LC-ωPBE-D3(BJ)/SMD//B3LYP-D4 with no outer waters predicts that the reaction of [Hf(OH)2(H2O)6]²⁺ with C6H5NO2 in water to give [Hf(C6H4NO2)(OH)(H2O)5]²⁺ and 2 H2O (ligand, in any protonation state: picolinate) (remark: not checked against measurements, and ωB97M-V/SMD's mean absolute error on binding constants is 9.3 log units) has a logarithmic equilibrium constant log K at 25 °C of 8.1.
PBE0-D3(BJ)/SMD//B3LYP-D4 predicts that the reaction of Si(OH)F2-OH with water, assisted by H3PO4, that cleaves its Si-O bond in aqueous solution (plus 3 explicit H2O, etchant conc. 1 M, proceeding associatively) (remark: this method missed its lab check; a structure keeps a stray imaginary mode) has a Gibbs free energy of the reactant complex relative to the separated reactants at 25 °C of 4.2 kJ mol⁻¹ and a ΔG(IM2) relative to isolated reactants (adduct, T = 25 °C) of 34.8 kJ mol⁻¹.